{"compound": "pair of neutral Lu and Ta atoms in vacuum", "system": "lowest electronic state found, relative to the separate atoms", "method": "scalar-relativistic ωB97M-V", "remark": "not checked against measurements", "two-body interaction energy at 0.9 Å separation [eV]": 431.4, "two-body interaction energy at 1 Å separation [eV]": 255.6}
{"compound": "pair of neutral Lu and Re atoms in vacuum", "system": "lowest electronic state found, relative to the separate atoms", "method": "scalar-relativistic MP2", "remark": "not checked against measurements; lacks spin-orbit coupling, which matters here; less sure, as one determinant describes the pair poorly", "two-body interaction energy at 2 Å separation [eV]": -1.035, "two-body interaction energy at 2.2 Å separation [eV]": -1.344}